Compound  Symmetry  Case  Theory  Remark  Result
In2Ga5P7  R3m, rhombohedral  -  HLE16  -  harmonic mean of the directional hole effective masses 0.397 m_e
BiAs7Se12  Pm, monoclinic  -  rVV10  -  harmonic mean of the directional hole effective masses 0.395 m_e
CaAl2S4  I422, tetragonal  [100] axis strained by +1.6%, remaining dimensions unchanged  HSE06  doubtful  harmonic mean of the directional hole effective masses 1.072 m_e
CuScTe2  P-4m2, tetragonal  -  rev-vdW-DF2  -  harmonic mean of the directional hole effective masses 0.555 m_e; G_Hill 12.18 GPa; aggregate Young's modulus Y (VRH) 30.23 GPa; ν_VRH 0.241
MgAgAlSe3  Cm  -1% uniaxial strain along [010]  r²SCAN  -  harmonic mean of the directional hole effective masses 0.943 m_e; strain-induced change in total energy 0.448 meV/atom; uniaxial stress (+ tensile, − compressive) -0.564 GPa
PdSnS  Pca2_1, orthorhombic  -  LAK  doubtful  harmonic mean of the directional hole effective masses 0.453 m_e
anticotunnite Li2O  -  at a pressure of 4 GPa  MVS  -  harmonic mean of the directional hole effective masses 1.557 m_e
MgGeO3  P2_1/m, monoclinic  at a pressure of 2 GPa  OFR2  -  harmonic mean of the directional hole effective masses 3.597 m_e
SrLa2Te2F4  I4/mmm  +1% uniaxial strain along [001]  PBEsol  -  harmonic mean of the directional hole effective masses 0.413 m_e; strain-induced change in total energy 0.379 meV/atom; uniaxial stress (+ tensile, − compressive) 0.712 GPa
InGaP2  P3m1, trigonal  (0001)-plane biaxial strain: +3%, cell clamped out of plane  PBEsol  doubtful: the gap is so narrow that the bands may be inverted  harmonic mean of the directional hole effective masses 0.159 m_e
Pb2La2ZnW2O12  R-3  -  r²SCAN  -  harmonic mean of the directional hole effective masses 1.433 m_e
LaCu2BiO2Te2  Cmm2, orthorhombic  ordered Cmm2 structure  r²SCAN  doubtful  harmonic mean of the directional hole effective masses 0.542 m_e
C10H10Br2N2  P-1  -  rVV10  doubtful  harmonic mean of the directional hole effective masses 4.107 m_e
C2Br3N  P2_1/c, monoclinic  at a pressure of 1.5 GPa  LDA  doubtful  harmonic mean of the directional hole effective masses 3.138 m_e
Nb2Co2SiGe  P-4m2  -  MS-PBEl  doubtful  harmonic mean of the directional hole effective masses 0.581 m_e
Sc2GeSe4  C2/m, monoclinic  -  r²SCAN  -  harmonic mean of the directional hole effective masses 0.752 m_e
KO  Cmce, orthorhombic  uniaxially strained by +1.5% along [100]  LDA  -  harmonic mean of the directional hole effective masses 3.528 m_e; strain-induced change in total energy 0.748 meV/atom; uniaxial stress (+ tensile, − compressive) 0.922 GPa
La2Zr2O7  C2/m, monoclinic  (001)-plane biaxial strain: +3%, cell clamped out of plane  PBEsol  doubtful  harmonic mean of the directional hole effective masses 1.910 m_e
WInO4  P-3m1  -2% biaxial strain in the (10-10) plane  r²SCAN  doubtful  harmonic mean of the directional hole effective masses 3.075 m_e
rhombohedral LaAlO3  -  -  TASK  doubtful  harmonic mean of the directional hole effective masses 1.616 m_e
PbSnMgTe3  C2/m, monoclinic  C2-ordered, unlike-pair fraction 57%  AK13  -  harmonic mean of the directional hole effective masses 0.167 m_e
K3RbCdP2  R3m, rhombohedral  -  rSCAN  -  harmonic mean of the directional hole effective masses 2.377 m_e
RbOsF6  R-3m  -  MS-B86bl  doubtful  harmonic mean of the directional hole effective masses 9.247 m_e
CoI3  C2/m, monoclinic  -  rev-vdW-DF2  -  harmonic mean of the directional hole effective masses 1.421 m_e
ThNF  R-3m, rhombohedral  -  r2SCAN+D3(BJ)  -  harmonic mean of the directional hole effective masses 1.088 m_e
C28Cl14O6  P2_1/c, monoclinic  -  PBEsol+D3  doubtful  harmonic mean of the directional hole effective masses 2.776 m_e
MgPb3S4  C2/m, monoclinic  -1% biaxial strain parallel to (001)  r²SCAN  -  harmonic mean of the directional hole effective masses 0.242 m_e; strain-induced change in total energy 1.710 meV/atom; mean in-plane stress (negative in compression) -1.083 GPa
ZnGa2S2TeSe  P1, triclinic  -  r²SCAN  -  harmonic mean of the directional hole effective masses 0.392 m_e; median of the energy distribution of optical transitions 5.540 eV
monoclinic AlNbO4  C2/m  -0.8% uniaxial strain along [010]  r²SCAN  -  harmonic mean of the directional hole effective masses 2.893 m_e; strain-induced change in total energy 0.738 meV/atom; uniaxial stress (+ tensile, − compressive) -2.326 GPa
LiPO2  P2_1/m, monoclinic  -  rev-vdW-DF2  doubtful  harmonic mean of the directional hole effective masses 1.640 m_e
Au3VS3Te  R3m, rhombohedral  -  LDA  -  harmonic mean of the directional hole effective masses 0.490 m_e
orthorhombic tridymite (SiO2)  C222_1, orthorhombic  shear strain of +1.8% between the [001] and [100] directions  N12  doubtful  harmonic mean of the directional hole effective masses 1.958 m_e